crystal	space group	theory	elastic tensor component C11 [GPa]	elastic tensor component C12 [GPa]	elastic tensor component C13 [GPa]	elastic tensor component C33 [GPa]	elastic tensor component C44 [GPa]
Li2IrI6	P-31m	r2SCAN+D3(BJ)	34.29	15.81	7.35	25.56	0.82
Tl2ZnF4	I4/mmm	PET-MAD-S 1.6 (machine-learned potential)	75.73	30.80	28.98	62.53	-0.57